Calculated properties

With r2SCAN, we obtain for HfRuGe (hafnium ruthenium germanide) [P-62m, #189] a density of 12.04 g/cm³, an energy above competing phases of 20 meV/atom, a cohesive energy of 6.31 eV/atom and a states at Fermi level of 0.36 per eV per atom.
With r2SCAN, we obtain for K2Dy3O(BO3)3 [Cm] a density of 5.35 g/cm³ and an energy above competing phases of 76 meV/atom.
With r2SCAN, we obtain for MgCN2 [R-3m, #166] a density of 2.46 g/cm³, an energy above competing phases of -317 meV/atom and a cohesive energy of 5.48 eV/atom.
Calculations on hexagonal GaTe with r²SCAN+rVV10 yield a density of 5.38 g/cm³, an energy above competing phases of -83 meV/atom and a cohesive energy of 3.18 eV/atom. When GaTe (monoclinic, C2/m) is measured, the density is 5.44 g/cm³.